1. HfTiN2O [Cm], +3.38% shear deformation between [100] and [010]: PBEsol stress in shear 3.784 GPa
2. In5Ga3 [Pmmm], +6.75% shear deformation between [001] and [010]: PBEsol stress in shear 0.592 GPa
3. ZrTi3O8 [Cm], +4.5% shear deformation between [001] and [010]: PBE stress in shear 2.176 GPa
4. chalcopyrite CuInSe2, +0.75% shear deformation between [100] and [001]: PBEsol (remark: doubtful) stress in shear 0.236 GPa